First-principles data

monoclinic ordered Sn0.5Ge0.5Se2 [C2/c, no. 15], ultrathin sheet, thickness 1 layer; rVV10; computed bandgap: 0.22 eV
vacancy-ordered double perovskite rubidium hexaiodopalladate(IV), (111) slab, 19.1 Å slab; BLYP; EA: 5.18 eV